Calculated properties

## amorphous In-Ga-Zn oxide (In:Ga:Zn = 5:1:6), O atom (bonded to 4 Zn; 3.72 Å from the defect) at interstitial H (charge +1; as a hydroxyl; nearest metals Zn at 2.5 Å, Zn at 2.6 Å, In at 2.7 Å, In at 3.0 Å and Zn at 3.3 Å)
r2SCAN meta-GGA results
remark: such values missed their lab check; a learned potential made the glass; the sign means little, as η is near 1
NQCC C_Q for ¹⁷O: -1.52 MHz
asymmetry parameter η of the electric field gradient tensor: 0.97

## non-crystalline InGaZnO<sub>4</sub>, O atom (bonded to 2 Ga and 1 Zn; 3.43 Å from the defect) at an O vacancy holding one H (charge +1; as H on metal; the missing O was bonded to 2 Ga and 1 Zn; nearest metals Ga at 1.9 Å, Zn at 2.4 Å, Ga at 2.9 Å, Ga at 3.0 Å and In at 3.5 Å)
HSE06 on r2SCAN geometries results
remark: such values missed their lab check; a learned potential made the glass
NQCC C_Q for ¹⁷O: 6.31 MHz

## amorphous In-Ga-Zn-O (In:Ga:Zn = 4:1:1), O atom (bonded to 4 In; 3.60 Å from the defect) at an O vacancy (charge 0; the missing O was bonded to 3 In and 1 Zn; nearest metals In at 1.9 Å, In at 2.0 Å, In at 2.4 Å, Zn at 2.7 Å and Ga at 3.6 Å)
HSE06 on r2SCAN geometries results
remark: such values missed their lab check; a learned potential made the glass; it may ionize in a larger cell
NQCC C_Q for ¹⁷O: 0.99 MHz

## amorphous In-Ga-Zn-O (In:Ga:Zn = 5:1:3), O atom (bonded to 1 In, 1 Ga and 1 Zn at 1.83 to 2.12 Å), defect-free, quenched sample 2
r2SCAN meta-GGA results
remark: such values missed their lab check; a learned potential made the glass
NQCC C_Q for ¹⁷O: 4.53 MHz
asymmetry parameter η of the electric field gradient tensor: 0.26

## non-crystalline In<sub>2</sub>O<sub>3</sub>, O atom (bonded to 4 In; 3.80 Å from the defect) at interstitial H (charge +1; as a hydroxyl; nearest metals In at 2.6 Å, In at 2.8 Å, In at 2.9 Å, In at 3.2 Å and In at 3.3 Å)
HSE06 on r2SCAN geometries results
remark: such values missed their lab check; a learned potential made the glass
NQCC C_Q for ¹⁷O: -3.52 MHz

## amorphous In-Ga-Zn oxide (In:Ga:Zn = 1:3:2), O atom (neighbours Ga at 1.90 Å (which has 5 O), Ga at 1.94 Å (4 O), Zn at 2.18 Å (4 O), In at 2.25 Å (5 O); 1.91 Å from the defect) at an O vacancy (charge +2; the missing O was bonded to 3 Ga; nearest metals Ga at 1.9 Å, Ga at 1.9 Å, Ga at 2.4 Å, Zn at 2.7 Å and Zn at 3.1 Å)
HSE06 on r2SCAN geometries results
remark: such values missed their lab check; a learned potential made the glass
NQCC C_Q for ¹⁷O: 2.68 MHz
asymmetry parameter η of the electric field gradient tensor: 0.50

## amorphous In-Ga-Zn oxide (In:Ga:Zn = 2:2:1), O atom (bonded to 3 In and 1 Zn at 1.98 to 2.19 Å), defect-free, quenched sample 7
LAK on r2SCAN geometries results
remark: such values missed their lab check; a learned potential made the glass
NQCC C_Q for ¹⁷O: -1.97 MHz

## amorphous In-Ga-Zn oxide (In:Ga:Zn = 3:1:1), O atom (bonded to 2 In and 1 Ga; 2.77 Å from the defect) at interstitial H (charge -1; as H on metal; nearest metals Zn at 1.7 Å, In at 1.9 Å, In at 3.0 Å, In at 3.3 Å and Ga at 3.4 Å)
LAK on r2SCAN geometries results
remark: such values missed their lab check; a learned potential made the glass; usually not the lowest form at this charge
NQCC C_Q for ¹⁷O: 4.25 MHz

## amorphous In-Ga-Zn-O (In:Ga:Zn = 1:1:4), O atom (bonded to 4 Zn at 1.96 to 2.05 Å), defect-free, quenched sample 3
HSE06 on r2SCAN geometries results
remark: such values missed their lab check; a learned potential made the glass
NQCC C_Q for ¹⁷O: 4.20 MHz

## amorphous In-Ga-Zn-O (In:Ga:Zn = 3:1:2), O atom (bonded to 3 In, 1 Ga and 1 Zn; to 2 In and 1 Ga without the defect; 3.64 Å from the defect) at interstitial H (charge -1; as H on metal; nearest metals Ga at 1.7 Å, In at 1.9 Å, Zn at 2.2 Å, Ga at 3.0 Å and In at 3.4 Å)
r2SCAN meta-GGA results
remark: such values missed their lab check; a learned potential made the glass; the structure isn't a minimum in HSE06; usually not the lowest form at this charge; the sign means little, as η is near 1
NQCC C_Q for ¹⁷O: 1.79 MHz
asymmetry parameter η of the electric field gradient tensor: 0.99

## amorphous Ga2O3, O atom (bonded to 3 Ga; 2.89 Å from the defect) (the lower in coupling of 2 such) at an O vacancy (charge 0; the missing O was bonded to 4 Ga; nearest metals Ga at 1.4 Å, Ga at 2.0 Å, Ga at 2.1 Å, Ga at 2.2 Å and Ga at 3.4 Å)
LAK on r2SCAN geometries results
remark: such values missed their lab check; a learned potential made the glass
NQCC C_Q for ¹⁷O: 3.87 MHz

## amorphous In-Ga-Zn-O (In:Ga:Zn = 2:1:2), O atom (bonded to 1 In, 1 Ga and 2 Zn; 2.79 Å from the defect) at an O vacancy holding one H (charge +1; as H on metal; the missing O was bonded to 1 In, 1 Ga and 1 Zn; nearest metals Ga at 1.8 Å, Zn at 1.9 Å, In at 2.2 Å, In at 3.5 Å and Ga at 3.5 Å)
HSE06 on r2SCAN geometries results
remark: such values missed their lab check; a learned potential made the glass
NQCC C_Q for ¹⁷O: 3.45 MHz

## amorphous In-Ga-Zn oxide (In:Ga:Zn = 4:2:3), O atom (bonded to 2 In, 1 Ga and 1 Zn; 3.55 Å from the defect) at an O vacancy holding one H (charge -1; as H on metal; the missing O was bonded to 2 In and 2 Ga; nearest metals In at 1.5 Å, Zn at 1.7 Å, In at 2.3 Å, Ga at 2.8 Å and Ga at 3.7 Å)
r2SCAN meta-GGA results
remark: such values missed their lab check; a learned potential made the glass; metals trap two of the electrons, and in HSE06 such forms are almost never as stable as charge +1
NQCC C_Q for ¹⁷O: 2.14 MHz
asymmetry parameter η of the electric field gradient tensor: 0.67

## amorphous In-Ga-Zn-O (In:Ga:Zn = 1:1:2), O atom (bonded to 1 In, 1 Ga and 2 Zn; 3.10 Å from the defect) at an O vacancy holding one H (charge -1; as H on metal; the missing O was bonded to 3 In and 1 Zn; nearest metals Zn at 1.9 Å, In at 2.2 Å, In at 2.6 Å, In at 3.1 Å and Zn at 3.7 Å)
r2SCAN meta-GGA results
remark: such values missed their lab check; a learned potential made the glass; metals trap two of the electrons, and in HSE06 such forms are almost never as stable as charge +1; includes a lasting rearrangement of the glass
NQCC C_Q for ¹⁷O: 2.92 MHz
asymmetry parameter η of the electric field gradient tensor: 0.81

## amorphous In-Ga-Zn-O (In:Ga:Zn = 1:3:6), O atom (bonded to 1 Ga and 3 Zn; 3.68 Å from the defect) at an O vacancy (charge 0; the missing O was bonded to 1 Ga and 2 Zn; nearest metals Zn at 1.6 Å, Ga at 1.6 Å, Zn at 2.2 Å, Zn at 2.6 Å and Ga at 3.3 Å)
HSE06 on r2SCAN geometries results
remark: such values missed their lab check; a learned potential made the glass; the sign means little, as η is near 1
NQCC C_Q for ¹⁷O: 1.84 MHz

## amorphous Ga-Zn-O with Ga:Zn = 1:1, O atom (bonded to 1 Ga and 3 Zn; 3.13 Å from the defect) at interstitial H (charge +1; as a hydroxyl; nearest metals Ga at 2.4 Å, Ga at 2.5 Å, Ga at 2.5 Å, Zn at 2.6 Å and Zn at 2.7 Å)
LAK on r2SCAN geometries results
remark: such values missed their lab check; a learned potential made the glass
NQCC C_Q for ¹⁷O: -2.40 MHz

## amorphous In-Ga-Zn-O (In:Ga:Zn = 1:2:1), O atom (bonded to 2 In and 1 Ga at 1.86 to 2.08 Å), defect-free, quenched sample 2
r2SCAN with semicore states results
remark: such values missed their lab check; a learned potential made the glass
NQCC C_Q for ¹⁷O: 4.62 MHz

## amorphous In-Ga-O with In:Ga = 3:1, O atom (bonded to 2 In and 1 Ga; to 3 In and 1 Ga without the defect; 2.32 Å from the defect) at an O vacancy (charge +2; the missing O was bonded to 1 In and 2 Ga; nearest metals Ga at 2.0 Å, Ga at 2.1 Å, In at 2.2 Å, Ga at 3.2 Å and In at 3.2 Å)
HSE06 on r2SCAN geometries results
remark: such values missed their lab check; a learned potential made the glass; the sign means little, as η is near 1
NQCC C_Q for ¹⁷O: 4.40 MHz

## amorphous In-Ga-O with In:Ga = 1:5, O atom (bonded to 3 Ga; 3.33 Å from the defect) at interstitial H (charge +1; as a hydroxyl; nearest metals Ga at 2.3 Å, Ga at 2.4 Å, Ga at 2.5 Å, Ga at 2.8 Å and Ga at 3.4 Å)
HSE06 on r2SCAN geometries results
remark: such values missed their lab check; a learned potential made the glass; includes a lasting rearrangement of the glass
NQCC C_Q for ¹⁷O: 5.45 MHz

## amorphous In-Zn-O with In:Zn = 2:1, O atom (bonded to 4 In; 2.71 Å from the defect) at an O vacancy holding one H (charge +1; as H on metal; the missing O was bonded to 4 In; nearest metals In at 2.1 Å, In at 2.2 Å, In at 2.6 Å, In at 3.0 Å and In at 3.5 Å)
LAK on r2SCAN geometries results
remark: such values missed their lab check; a learned potential made the glass
NQCC C_Q for ¹⁷O: -2.04 MHz

## amorphous In-Zn oxide (In:Zn = 1:3), O atom (bonded to 1 In and 3 Zn; 2.15 Å from the defect) at an O vacancy (charge +2; the missing O was bonded to 1 In and 3 Zn; nearest metals In at 2.1 Å, Zn at 2.3 Å, Zn at 2.7 Å, Zn at 3.1 Å and Zn at 3.2 Å)
HSE06 on r2SCAN geometries results
remark: such values missed their lab check; a learned potential made the glass
NQCC C_Q for ¹⁷O: 3.54 MHz

## amorphous In-Ga oxide (In:Ga = 1:1), O atom (bonded to 3 In at 2.06 to 2.12 Å), defect-free, quenched sample 1
r2SCAN with semicore states results
remark: such values missed their lab check; a learned potential made the glass
NQCC C_Q for ¹⁷O: 4.55 MHz

## amorphous Ga-Zn-O with Ga:Zn = 1:5, O atom (bonded to 4 Zn; 3.84 Å from the defect) at an O vacancy (charge +2; the missing O was bonded to 4 Zn; nearest metals Zn at 2.3 Å, Zn at 2.7 Å, Zn at 2.8 Å, Zn at 3.4 Å and Zn at 3.7 Å)
r2SCAN meta-GGA results
remark: such values missed their lab check; a learned potential made the glass
NQCC C_Q for ¹⁷O: -3.01 MHz
asymmetry parameter η of the electric field gradient tensor: 0.37

## amorphous In-Ga-Zn-O (In:Ga:Zn = 2:1:1), O atom (bonded to 3 In and 1 Zn; 3.69 Å from the defect) at an O vacancy holding one H (charge +1; as H on metal; the missing O was bonded to 1 In and 2 Ga; nearest metals In at 1.9 Å, Ga at 2.4 Å, Ga at 2.7 Å, Zn at 3.2 Å and Zn at 3.3 Å)
HSE06 on r2SCAN geometries results
remark: such values missed their lab check; a learned potential made the glass; the sign means little, as η is near 1
NQCC C_Q for ¹⁷O: 2.87 MHz